crystal & symmetry & case & theory & remark & result & lab value \\
\hline
trigonal Ga2InAs3 & P3m1 & - & DFT-r2SCAN & - & computed band gap 0.29 eV & - \\
Mg2CdZn3Te6 & P3m1 & - & BLYP & - & computed band gap 0.88 eV & - \\
hexagonal TeAsI & P63mc & - & MACE-MPA-0+D3(BJ) (machine-learned potential) & - & formation energy -0.29 eV/atom & - \\
tetragonal CdSe & P42/mnm & - & r2SCAN+D4 & doubtful & mean electronic relative permittivity 6.061; long-wavelength refractive index (mean over directions) 2.462 & CdSe (P63mc): electronic permittivity 6.2; CdSe (phase not stated): refractive index 2.55 (below the gap) \\
trigonal Ba2Cd2O2SeTe & P3m1 & - & DFT-r2SCAN & - & electron effective mass 0.24 m_e & - \\
monoclinic Mg2Al3GaO8 & Cm & - & MACE-MPA-0 (machine-learned potential) & - & formation energy -2.81 eV/atom & - \\
KAgSnCl6 & P312 & - & DSH & - & computed band gap 5.77 eV & - \\
orthorhombic Sr2CdAsSb & Cmc21 & (010)-plane biaxial strain: +1.5%, cell clamped out of plane & DFT-HSE06 & - & computed band gap 0.90 eV & - \\